DFT results

1. h-BN (No. 194), +1.5% equibiaxial strain in (0001): vdW-DF (remark: doubtful) hole effective mass (harmonic mean over directions) 0.999 m0
2. rhombohedral Na3SbS3 (No. 161): DFT (PBEsol) hole effective mass (harmonic mean over directions) 1.189 m0